DFT results

[r2SCAN shifted to the HSE06 gap + spin-orbit coupling] C26H22Bi2Br6S4 (P-1): computed absorption onset relative to the band gap = 0.03 eV, direct absorption onset at α = 10 μm⁻¹ = 2.67 eV, α_direct at λ = 589 nm = 0.00 per μm, theoretical maximum power conversion efficiency of a 0.5 μm thick solar cell from direct absorption = 17.6 %
[r2SCAN+U+rVV10] CsYFeCl6 (C2): shortest Fe–Cl bond length = 2.49 Å, shortest Y–Cl bond length = 2.62 Å, shortest Cs–Cl bond length = 3.43 Å